Simulation summary

Task: estimate the r²SCAN + one-dimensional multiphonon theory with HSE06 coupling result for Cr replacing Hf in monoclinic HfO2 (P21/c, #14) (spin state with total moment 3 μB for defect charge -1 and 4 μB for defect charge -2) (remark: one vibration describes it poorly; the host also self-traps holes; from an extrapolated curve; other routes probably dominate; such values missed their lab check badly, and real capture can be far faster).
Answer: direct multiphonon hole capture cross-section at 300 K, charge state -2 2.4e-23 cm²